Calculated properties

When Au2CdGeSe4 in #38 is calculated with r²SCAN, the formation energy from the elements is -0.16 eV per atom.

We ran DFT-LDA on cubic perovskite KMnCl3 (P = 2 GPa) and found that its magnetic moment per atom is 0.00 Bohr magnetons per atom.

We ran HSE on Ru2CuAl6 in #15 (uniaxial [010] strain of -1.5%, laterally clamped) (remark: doubtful: the cells may differ in a second way, such as a distortion that only some of them made, so their differences needn't come from the stated change) and found that its N(E) within ~0.4 eV of EF is 0.348 states/eV per atom, its E_strain is -0.456 meV atom⁻¹ and its axial stress under uniaxial loading (tensile positive) is 0.856 GPa.

When LaCoPtSi2 in P4/nmm (no spin) is calculated with HSE, the N(E) within ~0.2 eV of EF is 0.298 states/eV per atom.

We ran LAK on anatase (TiO2) (uniaxial strain ε = -1.5% along [100]) and found that its energy at which optical absorption first reaches 10 per micrometre is 3.349 eV, its optical reflectivity at a wavelength of 589 nm is 19.58 %, its refractive index n (λ = 589 nm) is 2.588, its extinction coefficient k at 589 nm is 0.000, its refractive index n (λ = 193 nm) is 1.959 and its extinction coefficient k at 193 nm is 1.047. When unstrained TiO2 (anatase, I41/amd) is measured, the refractive index is 2.5612 (at 589.3 nm).

We ran SevenNet-0 (machine-learned potential) on CrTiNbN3 in P3m1 (+2.25% biaxial strain in the (10-10) plane) and found that its volume is 10.1 Å³ per atom.

We ran HSE on MgLaCo2Sb2 in P-3m1 and found that its N(E) within ~0.2 eV of EF is 0.415 states/eV per atom.

When Cr2InTaO6 in #146 is calculated with r2SCAN-L, the N(E) within ~0.2 eV of EF is 0.343 states/eV per atom, the spin polarization near the Fermi level is 92.60 % and the maximum site-projected spin moment is 3.805 μ_B.

We ran GGA-PBEsol on Rb4CsI5 in Immm and found that its calculated smallest valence-to-conduction band gap at the same k-point is 3.788 eV.

When SrMg3PbN4 in #1 (P1-ordered, unlike-pair fraction 46%) is calculated with r²SCAN, the volume is 14.7 Å³ per atom.

We ran GGA-PBEsol on K2CuCl3 in I4/mmm and found that its formation energy from the elements is -1.30 eV per atom.

We ran HSE on MgCuHfO4 in #74 and found that its maximum site-projected spin moment is 0.804 μ_B.